DFT results

| compound | symmetry | case | method | result | experiment |
|---|---|---|---|---|---|
| Ge$_{3}$Sn$_{8}$C$_{3}$ | Cm | - | PBE | volumetric mass density 5.886 g cm⁻³; mean NN distance 2.334 Å; a-axis lattice constant 18.28 Å; b lattice parameter 4.016 Å; lattice constant c 10.02 Å; lattice parameter β (conventional cell) 112.5 ° | - |
| 3C-silicon carbide | F$\bar{4}$3m | +1% isotropic strain within the (001) plane | PBE | volumetric mass density 3.129 g cm⁻³; mean NN distance 1.905 Å; min. C–1NN distance 1.905 Å; maximum first-shell C–neighbour separation r$_{max}$ 1.905 Å; lattice strain perpendicular to the (001) planes -0.669 % | unstrained SiC (3C, F-43m): density = 3.2 g/cm³ (300 K) |
| Hf$_{4}$CN$_{2}$ | I4/mmm | - | r2SCAN | volumetric mass density 13.29 g cm⁻³; mean NN distance 2.235 Å; a-axis lattice constant 4.522 Å; lattice constant c 9.218 Å; avg. 1NN shell distance (Hf site) 2.265 Å | - |
| Hf$_{2}$CN | R$\bar{3}$m | - | PBE | volumetric mass density 13.06 g cm⁻³; mean NN distance 2.294 Å; a-axis lattice constant 3.253 Å; lattice constant c 15.94 Å; avg. NN distance at the Hf site (6 neighbors) 2.300 Å | - |
| MnGe$_{4}$Se$_{2}$Te$_{3}$ | I4mm | - | PBE | volumetric mass density 5.863 g cm⁻³; mean NN distance 2.791 Å; a-axis lattice constant 4.130 Å; lattice constant c 29.43 Å; avg. NN distance at the Mn site (5 neighbors) 2.893 Å | - |
| GeSnO$_{3}$ | Pm$\bar{3}$m | - | PBEsol | volumetric mass density 6.166 g cm⁻³; mean NN distance 2.171 Å; a-axis lattice constant 4.009 Å; avg. NN distance at the Sn site (6 neighbors) 2.005 Å | - |
| Ti$_{3}$PtSi$_{4}$ | Pm | - | PBEsol | volumetric mass density 6.468 g cm⁻³; mean NN distance 2.463 Å; a-axis lattice constant 4.924 Å; b lattice parameter 3.716 Å; lattice constant c 6.330 Å; lattice parameter β (conventional cell) 91.65 ° | - |
| PbO | Fm-3m | - | rev-vdW-DF2 | volumetric mass density 10.39 g cm⁻³; mean NN distance 2.613 Å; a-axis lattice constant 5.226 Å; shortest interatomic distance involving Pb 2.613 Å | PbO (litharge (tetragonal), P4/nmm): density = 9.35 g/cm³ |